When Sr2Ca3Zn2 (C2/m) is calculated with PET-MAD-S 1.6 (machine-learned potential), the formation energy is -0.12 eV/atom. When ZrTiSi4 (Pmma) is calculated with PET-OMat-S (machine-learned potential), the formation energy is -0.59 eV/atom. When ordered PbSe0.4Te0.6 (I4/mmm) is calculated with HSE06 (remark: doubtful: it includes the strain energy of another functional's geometry), the formation energy is -0.50 eV/atom. We ran r2SCAN on VCo8 (I4/mmm) (remark: doubtful) and found that its formation energy is -0.02 eV/atom. We ran LDA on HfZrH4S4 (C2/m) and found that its formation energy is -1.14 eV/atom. When K2CdP2O7 (C2/c) is calculated with SevenNet-l3i5+D3(BJ) (machine-learned potential), the formation energy is -2.20 eV/atom. We ran PET-OMat-S+D3(BJ) (machine-learned potential) on MgAl2SeS3 (Cm) and found that its formation energy is -1.18 eV/atom. When Ba5Ga2Bi5 (C2/m) is calculated with LDA (remark: doubtful: it includes the strain energy of another functional's geometry), the formation energy is -0.81 eV/atom. When chalcopyrite zinc germanium diphosphide is calculated with MACE-MPA-0 (machine-learned potential), the formation energy is -0.22 eV/atom. In the lab, it shows a formation enthalpy of -96.7 kJ/mol. We ran PET-OMat-S (machine-learned potential) on TiBi4 (P4/mcc) (remark: doubtful: it relaxed to a cell whose proportions differ from the given one's by over 8%) and found that its formation energy is -0.03 eV/atom. We ran BEEF-vdW on BaIr2As2 (I4/mmm) (remark: doubtful: it includes the strain energy of another functional's geometry) and found that its formation energy is -0.62 eV/atom. We ran SevenNet-l3i5 (machine-learned potential) on Y6In2NO (Fm-3m) and found that its formation energy is -1.30 eV/atom.